Simulation summary

ordered Si0.5Ge0.5(100) surface in Pnma, orthorhombic, d_slab = 19.6 Å, hydrogen termination by HSE06 => computed minimum direct band gap 1.109 eV
molybdenite (molybdenum disulfide) in P63/mmc, hexagonal, As_S, (0001)-oriented, in-plane biaxial strain of +0.75%, 1 of 16 sites doped by PBE+D3(BJ) => substitution energy 1.93 eV
LiZnP (lithium zinc phosphide) in F-43m, cubic, (110) surface plane, film thickness 6.1 Å by r²SCAN+D3(BJ) => electron affinity 3.35 eV
Re2C in P63/mmc, S substituting for C, 1 in 8 by optB88-vdW => DOS near E_F (about ±0.4 eV) 0.281 states/eV per atom
ordered In0.4Ga0.6As in Cm, monoclinic, neutral V_As (site 2 of 5), 30-site supercell, all Δμ = 0 relative to the elemental phases by PBE (remark: doubtful) => ΔE_f 1.83 eV
LiAlO2 in Pna21 by PBEsol => computed VBM–CBM gap 4.93 eV
TaNbO5 in P2/m, monoclinic, N_O (site 6 of 6), with 5% nitrogen by LDA => net spin magnetisation per cell 1 μB
Al3B5N8 in Cm, monoclinic, S_N (site 4 of 6), 1 out of 16 by LDA (remark: doubtful: it includes the strain energy of another functional's geometry) => substitution energy 6.15 eV
Rb4PdPtC4(010) surface in C2/m, monoclinic, film thickness 8.0 Å by HSE06@PBE => electron affinity 1.73 eV
PtNiAl2(100) surface in I4/mmm, tetragonal, film thickness 6.2 Å by r2SCAN => DOS near E_F (about ±0.2 eV) 0.395 states/eV per atom
PtPdSe2S2 in Pc, sheet, 2 layers by LDA => computed VBM–CBM gap 0.51 eV
Sn3Ge5Si4C4 in Cm, monoclinic by LDA (remark: doubtful: it includes the strain energy of another functional's geometry) => E_f 0.21 eV/atom